Computed values

Compound	Space group	Case	Method	Remark	Result
Ba3InSe4Br	I4/mcm	self-trapped hole	r2SCAN+rVV10	-	trapping energy 0.37 eV; level position above the VBM 1.37 eV; lattice distortion energy 1.00 eV
YHfRh2(001) surface	P4/mmm	terminated by a half-occupied layer of Y, with Rh beneath	DFT (r2SCAN)	-	workfunction 2.29 eV
calcite-type scandium borate	-	N_O	r2SCAN with HSE06 band edges	further charges may be stable	zero-phonon line for electron capture in charge state 0 3.45 eV; lattice relaxation energy for electron capture by the 0 charge state 1.24 eV; mean energy of the phonons coupled to electron capture by a center of charge 0 84 meV; lower limit of the Huang-Rhys parameter for electron capture at q = 0 14.6; classical ΔEb for nonradiative electron capture at charge 0 0.99 eV; PL peak position for radiative electron capture by the 0 charge state 2.22 eV
high-pressure clinoenstatite (MgSiO3)	C2/c	Li on Mg's site, site 4e at 0 0.73 0.25, in the growth that favours it most	r2SCAN with HSE06 band edges	further charges may be stable	defect formation energy at mid-gap -0.07 eV